[LAK] In₂NSb (R3m, rhombohedral): calculated electronic band gap = 0.0 eV
[PBE+D3(BJ)] AgOScSe (Pmm2, orthorhombic): calculated electronic band gap = 0.0 eV